DFT results

1. Fr2ZrI6 (space group Fm-3m): r2SCAN+rVV10 EFG V_zz (Fr) 0.00 ×10²¹ V/m², EFG V_zz (Zr) 0.00 ×10²¹ V/m², EFG V_zz (I) 19.7 ×10²¹ V/m², EFG asymmetry parameter η at the I site 0.00, magnitude of the I quadrupole coupling constant 327 MHz, highest pure quadrupole resonance frequency of iodine 98.1 MHz
2. CaTa₂N₄ (space group No. 63): r²SCAN EFG V_zz (Ca) 2.84 ×10²¹ V/m², EFG asymmetry parameter η at the Ca site 0.53, magnitude of the Ca quadrupole coupling constant 2.80 MHz, highest pure quadrupole resonance frequency of calcium 0.582 MHz, EFG V_zz (Ta) 11.4 ×10²¹ V/m², EFG asymmetry parameter η at the Ta site 0.27
3. K₄CeAc₃O₈ (space group No. 166): r2SCAN+U EFG V_zz (Ac) 44.6 ×10²¹ V/m², EFG asymmetry parameter η at the Ac site 0.23
4. Y₆C₄Te (space group No. 63): r²SCAN EFG V_zz (Te) -12.4 ×10²¹ V/m², EFG asymmetry parameter η at the Te site 0.37
5. MnHf(SO₄)₃ (space group No. 161): r2SCAN+U EFG V_zz (Mn) -0.45 ×10²¹ V/m², EFG asymmetry parameter η at the Mn site 0.00, magnitude of the Mn quadrupole coupling constant 3.56 MHz, highest pure quadrupole resonance frequency of manganese 1.07 MHz, EFG V_zz (Hf) -1.64 ×10²¹ V/m², EFG asymmetry parameter η at the Hf site 0.00
6. Cs₃In₂I₇ (space group No. 139): r2SCAN+rVV10 EFG V_zz (In) 1.63 ×10²¹ V/m², EFG asymmetry parameter η at the In site 0.00, magnitude of the In quadrupole coupling constant 30.4 MHz, highest pure quadrupole resonance frequency of indium 5.06 MHz
7. elpasolite K₂NaScF₆: r²SCAN EFG V_zz (K) 0.00 ×10²¹ V/m², EFG V_zz (Na) 0.00 ×10²¹ V/m², EFG V_zz (Sc) 0.00 ×10²¹ V/m², EFG V_zz (F) 1.40 ×10²¹ V/m², EFG asymmetry parameter η at the F site 0.00
8. Y₃Ni₂Si₂ (space group No. 71): r²SCAN EFG V_zz (Ni) -3.99 ×10²¹ V/m², EFG asymmetry parameter η at the Ni site 0.09, magnitude of the Ni quadrupole coupling constant 15.6 MHz, highest pure quadrupole resonance frequency of nickel 7.83 MHz, EFG V_zz (Si) 1.09 ×10²¹ V/m², EFG asymmetry parameter η at the Si site 0.14
9. TiNb₆Mo₂ (space group No. 12): r²SCAN EFG V_zz (Ti) -1.15 ×10²¹ V/m², EFG asymmetry parameter η at the Ti site 0.23, magnitude of the Ti quadrupole coupling constant 6.85 MHz, highest pure quadrupole resonance frequency of titanium 1.46 MHz, EFG V_zz (Mo) 1.49 ×10²¹ V/m², EFG asymmetry parameter η at the Mo site 0.49
10. ThRhP (space group No. 194): r²SCAN EFG V_zz (Th) -4.69 ×10²¹ V/m², EFG asymmetry parameter η at the Th site 0.00, magnitude of the Th quadrupole coupling constant 353 MHz, highest pure quadrupole resonance frequency of thorium 106 MHz, EFG V_zz (Rh) 18.8 ×10²¹ V/m², EFG asymmetry parameter η at the Rh site 0.00
11. Na₂NHSO₃ (space group No. 56): r²SCAN EFG V_zz (N) 7.79 ×10²¹ V/m², EFG asymmetry parameter η at the N site 0.98, magnitude of the N quadrupole coupling constant 3.85 MHz, highest pure quadrupole resonance frequency of nitrogen 3.83 MHz, EFG V_zz (H) 3.81 ×10²¹ V/m², EFG asymmetry parameter η at the H site 0.11
12. Hf₂AlN (space group No. 166): r²SCAN EFG V_zz (Hf) 7.13 ×10²¹ V/m², EFG asymmetry parameter η at the Hf site 0.00, magnitude of the Hf quadrupole coupling constant 581 MHz, highest pure quadrupole resonance frequency of hafnium 125 MHz, EFG V_zz (Al) -5.05 ×10²¹ V/m², EFG asymmetry parameter η at the Al site 0.00